Simulation summary

Within LDA, BaSrMn₄O₈ [No. 162] is found to have a net moment of 1.14 μB/atom.
Within HSE06, CoGe2F6 [P-1] is found to have a net moment of 0.33 μB/atom.
Ba₂MnNbO₆ [No. 225] (ferromagnetically ordered) was studied in HSE06, where its net moment equals 0.40 μB/atom.
Ti₂CrN₃ [No. 139] ((001) in-plane biaxial strain of -2.25%, no out-of-plane cell relaxation) was studied in LDA, where its net moment equals 0.27 μB/atom.